First-principles data

Compound, Symmetry, Method, Atomic volume [Å³ per atom]
Cd5Zn3Se6Te2, R3m, r2SCAN meta-GGA, 28.0
trigonal Sn3GeSe8, No. 164, rev-vdW-DF2, 25.4
rhombohedral Zn3BeS2Se2, No. 160, PET-MAD-S 1.6+D3(BJ) (machine-learned potential), 19.4
GaTaO4, Cmmm, PET-OMat-S (machine-learned potential), 11.3